[r2SCAN+rVV10] Zr2Te3F2 (P21): D_calc = 5.67 g/cm^3, ΔE vs. competing phases = 42 meV/atom, cohesive energy (E_coh) = 5.13 eV per atom, total DOS at the Fermi energy = 0.13 per eV per atom
[DFT-r2SCAN] CrMoO3 (R3c): D_calc = 6.14 g/cm^3, ΔE vs. competing phases = 130 meV/atom, cohesive energy (E_coh) = 5.55 eV per atom